| crystal | space group | functional | mean atomic volume [Å3/atom] |
|---|---|---|---|
| Rb2CuAgZn2Se4 | C2/m | DFT-HSE06 | 28 |